Calculated properties

Task: estimate the HSE06+D3 result for SrBiO2Br (Cmcm, #63).
Answer: calculated smallest direct band-gap energy Eg,dir 4.63 eV, mass density 6.78 g cm⁻³ and ΔE vs. competing phases -81 meV atom⁻¹